Calculated properties

At the r2SCAN+rVV10 level, Cu3TaTe3S (R3m) shows an in-plane (ab) hole effective mass of 0.36 m_0 and a mh* (∥ c) of 0.77 m_0. At the DFT (r2SCAN) level, RbNa2CrH6 (Pnnm) shows a me* of 0.72 m_0. According to DFT (r2SCAN), CoGaSn2Te (P4/mmm) has a Co-3d N(EF) per eV per Co atom of 0.22, a Ga-4s N(EF) per eV per Ga atom of 0.009, a Ga-4p N(EF) per eV per Ga atom of 0.092, a Sn-5s N(EF) per eV per Sn atom of 0.022, a Sn-5p N(EF) per eV per Sn atom of 0.068 and a Te-5s N(EF) per eV per Te atom of 0.00. At the DFT (r2SCAN) level, V2Cr6Mn (C2/m) shows a stiffness coefficient c46 of 1.8 GPa.